First-principles data

With PET-OMat-S (machine-learned potential), we obtain for Al₂B₃Sb₅ in R3m, rhombohedral (remark: without LO-TO splitting) a highest optical phonon frequency at Γ of 569 cm^-1.

With PBEsol, we obtain for Bi2O2Se in I4/mmm (remark: without LO-TO splitting) a highest optical phonon frequency at Γ of 434 cm^-1.